Calculated properties

Q: What does PET-OMat-S (machine-learned potential) give for a (100) slab of orthorhombic Pd3PtMg2 in #65 (8.0 Å film)?
A: The γ_surf is 1.37 J/m².

Q: What does HSE06 give for Sr2Cu2CoO2Se2 in I4/mmm?
A: The highest spin moment of any atom is 2.608 Bohr magnetons.

Q: What does TM give for the (110) surface of Ir3ZnGa2 in P4/mmm (6.4 Å film)?
A: The electronic DOS in a window of about ±0.2 eV centered on the Fermi energy is 0.585 states/eV per atom.

Q: What does PBEsol give for monoclinic Ga2InSc2N5 in #12 (remark: doubtful)?
A: The hole conductivity effective mass (directional harmonic mean) is 0.658 m_0.

Task: estimate the HSE06 result for the (110) surface of CaZrIr2 in P4/mmm (6.8 Å film).
Answer: calculated electronic band gap 0.00 eV

Q: What does HSE12s give for a (010) slab of orthorhombic AlIn2P3 in #36 (10.5 Å film)?
A: The VBM depth below vacuum is 5.53 eV.

Task: estimate the HSE06 result for a (110) slab of tetragonal WFe5Si4 in #123 (7.7 Å film).
Answer: electronic DOS in a window of about ±0.2 eV centered on the Fermi energy 0.296 states/eV per atom

Task: estimate the LDA result for the (11-20) surface of IrCo3Ni in R3m (3.8 Å film).
Answer: vacuum work function 4.42 eV

Task: estimate the PET-MAD-S 1.6 (machine-learned potential) result for a bismuth-on-antimony substitution (BiSb) (4-fold site) in tetragonal Ni4La2GeSb3 in #115 (1 in 12).
Answer: ΔE_sub 0.94 eV

Task: estimate the r²SCAN+D3(BJ) result for the neutral copper interstitial (Cu_i) in monoclinic barium diselenite in #15 (32-atom cell).
Answer: largest atomic shift in the host crystal 0.836 angstrom

Q: What does HISS give for orthorhombic Ag3AsSe4 in #31 (remark: doubtful)?
A: The calculated largest energy gap near the Fermi level is 1.286 eV.

Q: What does PBEsol give for a tantalum-on-niobium substitution (TaNb) (site 1 of 3) in trigonal Al2MoNb3C2 in #156 (1 in 12)?
A: The electronic DOS in a window of about ±0.4 eV centered on the Fermi energy is 0.386 states/eV per atom.